First-principles data

[r²SCAN+rVV10] clean β-Si3N4(10-10) surface, surface N atom (bonded to N and 2 Si; 0.1 Å below the adsorbate-free surface's top heavy atom; one of 2 alike) beside intact adsorbed O3, coverage 0.76 per nm² (remark: a bond of the surface opens): N–N bond length = 1.59 angstrom, minimum bond distance r_min(N–Si) = 1.74 angstrom, length of the longest nitrogen–silicon bond = 1.81 angstrom
[r2SCAN] AlN, N_i–Ge_Al, charge +1, Cs symmetry: length of the defect's N-N bond = 1.354 angstrom, total spin magnetic moment = 1 μ_B
[PBEsol at r²SCAN's lattice] GaN, N_i–Mn_Ga, charge -1, Cs symmetry: length of the defect's N-N bond = 1.422 angstrom